First-principles data

1. LaPt2Al2 [P4/nmm, tetragonal]: SevenNet-0 (machine-learned potential) volume 19.7 Å³ per atom
2. Bi3Sb2Se2 [C2/m, monoclinic], with the lattice vectors of Bi3Sb2Te2: DFT (PBEsol) theoretical band gap 0.00 eV